Computed values

With HISS, we obtain for interstitial B in alpha-quartz SiO2 (P3221) (net spin 0 μB at charge +1 and 1 μB at charge 0, in a metastable form at charge +1) (remark: one charge is never the lowest (negative U); such values missed their lab check) an energy released on relaxing charge state +1 from the equilibrium geometry of charge state 0 to its own of 1.59 eV, a dimensionless Huang–Rhys coupling constant S for the defect relaxing in charge state +1 from its charge 0 geometry of 50, an effective vibrational energy ħΩ of the charge +1 state along the +1/0 configuration coordinate of 26 meV, an energy released on relaxing charge state 0 from the equilibrium geometry of charge state +1 to its own of 1.75 eV, a dimensionless Huang–Rhys coupling constant S for the defect relaxing in charge state 0 from its charge +1 geometry of 50 and an effective vibrational energy ħΩ of the charge 0 state along the +1/0 configuration coordinate of 30 meV.
With harmonic transition-state theory on r2SCAN+rVV10//rev-vdW-DF2, we obtain for the reaction Ru(EtCp)(dmpd)* → Ru(cyclo[C(CH2CH3)CCHCHCH])(dmpd)* + H* on Ru(10-15) precovered with 1.2 (EtCp) per nm² (1.69 nm² cell, dmpd: 2,4-dimethylpentadienyl) (remark: the same calculation in rev-vdW-DF2 missed its lab check on clean surfaces' barriers; may be too fast, as any rise to the separated fragments isn't counted) a log10 of the forward rate coefficient in s⁻¹ at 200 °C of 2.0, a log10 of the forward rate coefficient in s⁻¹ at 300 °C of 3.8, a log10 of the forward rate coefficient in s⁻¹ at 400 °C of 5.1 and a log10 γ (reaction probability per gas-phase collision with the surface, no blocking by the layer, 300 °C) of 0.0.
With r2SCAN, we obtain for a complex of an Al atom occupying a Hf lattice site and a C atom occupying an O lattice site in HfZrO4 (No. 7) (polar orthorhombic phase, Hf and Zr in alternate (001) planes, charge +3, at a 3-fold site of O, C1 symmetry, atom: the defect's Al, with 4 O, 1 C, 1 Hf and 1 Zr as neighbours) a maximum eigenvalue of the atom's 3×3 on-site Hessian block (all other atoms frozen) of 30.2 eV/Å², an on-site force constant along the intermediate principal axis (all other atoms fixed) of 24.4 eV/Å² and a smallest eigenvalue of the on-site force-constant matrix with all other atoms held fixed of 14.3 eV/Å².
Calculations on MoO2Cl2 adsorbed on Si-terminated Mo3Si(110) precovered with 14.8 H per nm² (1.35 nm² cell) with r2SCAN+rVV10//rev-vdW-DF2 (remark: the same calculation in rev-vdW-DF2 missed its lab check on clean surfaces; the layer rearranges into a higher form than its reference, and a lower one may exist; an adsorbed state may be short-lived; it may split as it lands) yield a ΔΔE_ads vs. clean surface (positive = weaker binding) of 0.24 eV.
With TASK, we obtain for O_As near the interface of Al2O3 on In0.5Ga0.5As(001) with As termination (interface 1, upper (001) surface of In0.5Ga0.5As, As-terminated, adjoining Al2O3: site 7.3 Å within In0.5Ga0.5As, bonded to 2 Ga + 2 In) (remark: one site in one model; the same calculation in HSE06 missed its lab check) an ε(+1/-1) − E_VBM, In0.5Ga0.5As of 0.48 eV.
With r2SCAN, we obtain for a complex of a P atom occupying a Si lattice site and H at an interstitial site in beta-SiC (3C polytype, charge 0, C3v symmetry, atom: the defect's P, with 1 H and 4 C as neighbours) (remark: the defect has a further local mode, which wasn't calculated) a maximum eigenvalue of the atom's 3×3 on-site Hessian block (all other atoms frozen) of 31.4 eV/Å², an on-site force constant along the intermediate principal axis (all other atoms fixed) of 31.2 eV/Å² and a smallest eigenvalue of the on-site force-constant matrix with all other atoms held fixed of 17.4 eV/Å².
Calculations on an isolated Co adatom at the B-type step (triangular microfacet) on Mg(0001) with RPBE (remark: the adatom is metastable, as it's lower once it enters or rearranges the surface) yield an E(step foot) − E(terrace) of -0.773 eV.
Calculations on adsorbed Ni(PF3)4 on NiAl(110) (mixed Al/Ni termination, C2H5 precoverage 4.9 nm⁻²) (slab area 1.64 × 10⁻¹⁴ cm² per cell) with rev-vdW-DF2 yield a Ni–P bond length in the adsorbate of 2.10 angstrom and a F–P bond length in the adsorbate of 1.58 angstrom.